| Compound | Symmetry | Case | Functional | Remark | E_form [eV atom⁻¹] | experiment |
|---|---|---|---|---|---|---|
| Mg4NiRhPt2Sb4 | I222 | - | PET-OMat-S (machine-learned potential) | - | -0.46 | - |
| C8H9BrN2O3 | P-1 | - | DFT (LDA) | doubtful: it includes the strain energy of another functional's geometry | -0.48 | - |
| BaMg2AsBi | Cm | Cm order with 61% unlike pairs | DFT-PBEsol | - | -0.77 | - |
| Mn2Pt3Ni2 | Cm | - | DFT-PBEsol | - | -0.09 | - |
| ordered K0.5Na0.5AlGe | P4mm | - | optB86b-vdW | - | -0.22 | - |
| Ag2ZnI4 | Aem2 | - | DFT-PBEsol | - | -0.51 | - |
| Mn6PtAl | Pm-3 | - | DFT (r2SCAN) | - | -0.12 | - |
| ordered HfS0.5Se0.5Te | Pmm2 | - | SCAN | doubtful: it includes the strain energy of another functional's geometry | -1.06 | - |
| BaYPt4 | F-43m | - | DFT (r2SCAN) | - | -0.92 | - |
| MgCoAl4O8 | F-43m | - | revTPSS | doubtful: it includes the strain energy of another functional's geometry | -2.74 | - |
| Cu5Si | P-62m | - | MACE-MPA-0 (machine-learned potential) | - | -0.06 | - |
| Ni2B | P63/mmc | - | r2SCAN-L | - | -0.07 | Ni2B (tetragonal, I4/mcm): formation enthalpy -63.8 kJ/mol (298 K) |